Calculated properties

We ran HSE06-D3//r2SCAN+rVV10 on AlMe3 adsorbed on bare In0.5Ga0.5As(110) (coverage 0.69 per nm², intact) (remark: the same calculation in r2SCAN+rVV10 missed its lab check; the alloy is an ordered stand-in) and found that its adsorption energy relative to ½ Al2Me6 is -0.94 eV.

We ran r2SCAN+rVV10 on one O2 molecule on free-standing monolayer 1H-WSe2 with two Se vacancies, one in each face and as close as they can be (remark: r2SCAN+rVV10 missed its lab check on the few such cases measured; the molecule can also react with the sheet) and found that its ΔE_ads in the physisorption well (negative when bound) is -0.173 eV.

When TMA on the clean TaC(100) surface (coverage 0.78 per nm², intact) is calculated with vdW-DF2 (remark: the same calculation in r2SCAN+rVV10 missed its lab check), the adsorption energy relative to ½ Al2Me6 is -0.86 eV.

We ran r2SCAN+rVV10 on BH3 adsorbed on H-terminated Si(100)-(2×1) with one H per dimer atom (coverage 0.85 per nm², intact) (remark: not checked against measurements) and found that its adsorption energy relative to ½ B2H6 is 0.22 eV.